Simulation summary

With DFT-PBEsol, we obtain for SnAl$_8$ (I4/mmm) a bulk modulus of 74 GPa.

Calculations on LiMgSrSi$_2$ (P4$_2$/mmc) with PET-OMat-S (machine-learned potential) yield a bulk modulus of 45 GPa.

With DFT-PBEsol, we obtain for TiCoIrAl (P4222) (on the lattice of TiCoNiAl) a bulk modulus of 287 GPa.

Calculations on Co$_4$SrBaO$_8$ (P-31m) with PET-OMat-S (machine-learned potential) (remark: not the ground state) yield a bulk modulus of 79 GPa.